First-principles data

orthorhombic Cs2BiCl5 in Cmcm, no. 63 was studied in hybrid DFT (HSE06), where its theoretical smallest valence-to-conduction band separation at the same k-point equals 4.19 eV.
Within r2SCAN+U+rVV10, tetragonal VMoO5 in P4/n, no. 85 is found to have a theoretical smallest valence-to-conduction band separation at the same k-point of 1.67 eV. In experiments on it, the optical gap is 0.9 eV (direct allowed extrapolation, lower of two edges, photoacoustic spectroscopy).